Computed values

At the DFT-HSE06 level, the neutral Sc_Mn defect in ScMnAlS₄ [#74] (vs. pure elements, 28 atoms/cell) (remark: doubtful: it includes the strain energy of another functional's geometry) shows an E_form of -2.1 eV.